We ran OFR2 on Hf₂ZrCN₂ (P3m1, #156) and found that its atomic volume is 11.9 Å³ per atom.
We ran PET-OMAD-S (machine-learned potential) on Y₆SbAs₃Se₂ (C2, #5) and found that its atomic volume is 24.3 Å³ per atom.